Computed values

Compound & System & Method & Remark & Result \\
\hline
rearranged form of amorphous Si3N4 with F and NH & recoil ejection of SiF from the surface, kick along the outward normal to the group SiF as a whole, which has 3 Si-N bonds to the surface and whose Si lies 1.49 Å below the highest atom, 1.16 nm² cell at 0 K, one trajectory after a recoil of 16.52 eV & r²SCAN molecular dynamics & a learned potential made the glass & rise of the SiF (at 81.41 fs) 3.52 Å; rise of the SiF (at 103.91 fs) 4.03 Å \\
initially bare Si(100), with buckled dimers (p(2×2)), then modified (added F: 3.4 per nm²) & recoil ejection of SiF from the surface, kick along the outward normal to the group SiF as a whole, which has 3 Si-Si bonds to the surface and whose Si lies 1.52 Å below the highest atom, 1.18 nm² cell at 0 K, one trajectory after a recoil of 8.549 eV & r²SCAN molecular dynamics & - & rise of the SiF (at 108.12 fs) 3.53 Å; rise of the SiF (at 137.54 fs) 4.01 Å; rise of the SiF (at 176.77 fs) 4.54 Å \\